With r²SCAN+rVV10, we obtain for the etch step (*Ge)(*GeH)2GeH + Cl2(g) → (*Ge)(*GeH)GeHCl + *GeHCl (Cl2 breaking the Ge-Ge chain bond) on (110) surface of germanium with every outermost atom terminated by a single hydrogen atom (in-plane cell area of 1.36 nm²) a change in supercell dipole along the outward surface normal, from the pre-reaction surface to the post-reaction surface free of gaseous products of -0.29 e Å.
With r²SCAN+rVV10, we obtain for the etch step (*Ge)2(*GeH)Si(OH) + H2O(g) → (*Ge)(*GeH)Si(OH)2 + *GeH (H2O breaking the Si-Ge back bond) on Si0.5Ge0.5(100), with OH on each dimer's Si and H on its Ge, on alternate sides of the row (at the Si that starts bonded to O at 1.66, Ge at 2.38, Ge at 2.39 and Ge at 2.46 Å, whose 2.39 Å bond breaks, 1.22 nm² cell) (remark: one random arrangement of the alloy) a dipole change Δμ per cell along the outward surface normal (TS minus starting surface) of 0.23 e Å, a TS Hirshfeld charge (reacting Ge atom) of -0.09 e, a TS Hirshfeld charge (reacting Si atom) of 0.27 e, a TS Hirshfeld charge (reacting O atom) of -0.13 e, a TS Hirshfeld charge (reacting H atom) of 0.11 e and a dipole change Δμ per cell along the outward surface normal (adsorbed-product state minus starting surface) of -0.01 e Å.